When K₂RhO₃ [P6₃/mcm] is calculated with DFT (r2SCAN), the potassium electric field gradient (V_zz) is 1.92 ×10²¹ V/m², the η_Q(K) is 0.00, the magnitude of C_Q(K) is 2.79 MHz, the highest K NQR frequency is 1.40 MHz, the rhodium electric field gradient (V_zz) is -13.2 ×10²¹ V/m² and the η_Q(Rh) is 0.00.

When C6H5BrN2 [P21/c] is calculated with r2SCAN+rVV10, the bromine electric field gradient (V_zz) is 5.93 ×10²¹ V/m², the η_Q(Br) is 0.21, the magnitude of C_Q(Br) is 44.3 MHz and the highest Br NQR frequency is 22.3 MHz.

We ran DFT (r2SCAN) on BaTi₂P₂O [P4/mmm] and found that its barium electric field gradient (V_zz) is -2.56 ×10²¹ V/m², its η_Q(Ba) is 0.00, its magnitude of C_Q(Ba) is 14.6 MHz, its highest Ba NQR frequency is 7.29 MHz, its titanium electric field gradient (V_zz) is 7.03 ×10²¹ V/m² and its η_Q(Ti) is 0.08.

When Rb₃Ag₂SnCl₉ [P3̄m1] is calculated with r2SCAN+rVV10, the silver electric field gradient (V_zz) is 1.93 ×10²¹ V/m², the η_Q(Ag) is 0.00, the tin electric field gradient (V_zz) is 0.32 ×10²¹ V/m² and the η_Q(Sn) is 0.00.

We ran DFT (r2SCAN) on NaBaLaH6 [P3] and found that its sodium electric field gradient (V_zz) is 1.00 ×10²¹ V/m², its η_Q(Na) is 0.00, its magnitude of C_Q(Na) is 2.51 MHz, its highest Na NQR frequency is 1.26 MHz, its barium electric field gradient (V_zz) is 0.06 ×10²¹ V/m² and its η_Q(Ba) is 0.00.

When BaSrMgPd [R3m] is calculated with r2SCAN+rVV10, the palladium electric field gradient (V_zz) is 1.95 ×10²¹ V/m², the η_Q(Pd) is 0.00, the magnitude of C_Q(Pd) is 31.2 MHz and the highest Pd NQR frequency is 9.35 MHz.

When Zn₂Al₇ [P3̄1m] is calculated with DFT (r2SCAN), the zinc electric field gradient (V_zz) is -0.96 ×10²¹ V/m², the η_Q(Zn) is 0.00, the magnitude of C_Q(Zn) is 2.83 MHz and the highest Zn NQR frequency is 0.848 MHz.

When Mg₂Fe₃Ge [P6₃/mmc] is calculated with DFT (r2SCAN), the germanium electric field gradient (V_zz) is -13.7 ×10²¹ V/m², the η_Q(Ge) is 0.00, the magnitude of C_Q(Ge) is 64.8 MHz and the highest Ge NQR frequency is 10.8 MHz.